Calculated properties

At the WC level, ordered Sr2Al2.5Ga0.5 [#38] (remark: doubtful: it includes the strain energy of another functional's geometry) shows an E_f of -0.24 eV per atom. According to PBEsol, Ag2Te3 [#71] has an E_f of 0.06 eV per atom. At the PET-OMat-S (machine-learned potential) level, Nb3Mo2Cu [#123] shows a compression modulus of 189 GPa. According to optPBE-vdW, RbBiSTe [#160] has a calculated bandgap energy of 1.34 eV. According to PBEsol, tetragonal Nb5Ge3 has an average DOS within approximately ±0.4 eV of the Fermi level of 0.449 states/eV per atom. At the HSE06 level, Sr3Ga2Cu2O5Se2 [#139] shows a calculated minimum direct band gap of 1.096 eV. At the PET-MAD-S 1.6+D3(BJ) (machine-learned potential) level, BaAu2F12 [#115] shows a V/N of 16.9 Å³ per atom. At the r2SCAN-L level, Ti3GaC [Pm-3m] (+1.5% biaxial strain in the (001) plane) shows an average DOS within approximately ±0.2 eV of the Fermi level of 0.655 states/eV per atom, a total energy per atom referenced to zero strain of 6.409 meV per atom and an average in-plane stress (σxx + σyy)/2 (tensile > 0) of 5.112 GPa. According to PBEsol, RhCo3Ni2Pt6 [#139] has a net magnetization of 0.75 μB/atom. According to PBEsol, Al2Te3 [I41md] has a V/N of 34.6 Å³ per atom. According to r2SCAN+SOC, Ag4Co3IrTe8 [R-3m] has an average DOS within approximately ±0.4 eV of the Fermi level of 0.301 states/eV per atom. According to HSE06, SnGeSi [#164] has a V/N of 25.6 Å³ per atom. At the r2SCAN level, CuAu5 [#12] shows an average distance from the Cu site to its 12 nearest neighbors of 2.815 Å. According to HSE06, TaWIr3Co3 [#38] (at 20 GPa) has an average DOS within approximately ±0.2 eV of the Fermi level of 0.138 states/eV per atom, a spin polarization around the Fermi energy of 34.49 % and a max. atomic spin moment ms of 1.686 μ_B. At the r2SCAN+rVV10 level, Pb2NbSnO6 [#123] shows an optical reflectance for 589 nm light of 9.907 %, a refractive index n (λ = 589 nm) of 1.881, an extinction coefficient k at 589 nm of 0.225, a refractive index n (λ = 193 nm) of 2.412 and an extinction coefficient k at 193 nm of 1.634. At the PET-OMat-S (machine-learned potential) level, TaV2CrN4 [R3m] (remark: without LO-TO splitting) shows a highest optical phonon frequency at Γ of 593 1/cm. At the PBEsol level, Ag2CdGeTe4 [#121] (-3% uniaxial strain along [100]) shows a calculated bandgap energy of 0.00 eV. At the PBEsol level, Ti3TaMn4 [#69] shows a compression modulus of 214 GPa. At the mBEEF level, NiMo [Pm-3m] shows an E_f of 0.32 eV per atom. At the HSE06 level, Co2WGe3 [P-4m2] shows a calculated bandgap energy of 0.00 eV. At the PBEsol level, MnCo4Ga3 [Pmmm] (+2.4% biaxial strain in the (100) plane) shows a cell parameter a of 2.797 Å, a unit-cell parameter b of 4.097 Å, a unit-cell parameter c of 8.194 Å, a crystallographic density Dx of 8.842 g/cm3, an avg. NN distance rNN of 2.461 Å and a min. Mn–1NN distance of 2.471 Å. At the HISS level, Al3PBi2 [P4/mmm] shows a V/N of 21.3 Å³ per atom. At the PBEsol level, ordered Ba0.5Sr0.5GaF5 [#5] shows a V/N of 16.6 Å³ per atom. At the MACE-MPA-0+D3(BJ) (machine-learned potential) level, HfSn2S4Se2 [#164] shows a polycrystalline shear modulus in the Voigt-Reuss-Hill approximation of 22.10 GPa, a VRH Young's modulus of 55.67 GPa, a single-crystal elastic constant C11 of 123.8 GPa, a single-crystal elastic constant C12 of 36.66 GPa, a single-crystal elastic constant C13 of 8.24 GPa and a single-crystal elastic constant C33 of 45.51 GPa.